Computed values

[r2SCAN] sodium persulfate (Na2S2O8) (space group No. 2): low-frequency dielectric constant = 5
[r2SCAN+rVV10] YNiCu4 (space group P-6m2): net magnetization = 0.0 μ_B/atom
[an independent-particle absorption spectrum with spin-orbit coupling (PBE, with HSE06's shift)] Mg2OsH6 (space group R-3), gap: HSE06, wavelength: 532, thickness: 500: constringence including spin-orbit effects = 31.2
[r2SCAN] thorium monotelluride (ThTe) (space group No. 194): ΔHf = -1.2 eV/atom
[r2SCAN] GaMoGe (space group No. 107): mass density = 8.72 g/cc, energy relative to competing phases = 121 meV per atom, cohesive energy = 4.16 eV/atom, density of states at the Fermi energy = 0.56 per eV per atom
[r2SCAN] Hf3AsSe3 (space group No. 176): cell volume per atom = 25 Å^3/atom
[r2SCAN] AlHo2Li (space group No. 225) (remark: 4f levels left out): calculated band gap Eg = 0.0 eV
[r2SCAN+rVV10] TlSbO3 (space group Fd-3m): mass density = 8.41 g/cc, energy relative to competing phases = 49 meV per atom, cohesive energy = 4.12 eV/atom